First-principles data

Crystal; Symmetry; Method; Net moment [μB per atom]
Sr3Mo2Al3; Cmcm; r2SCAN meta-GGA; 0.00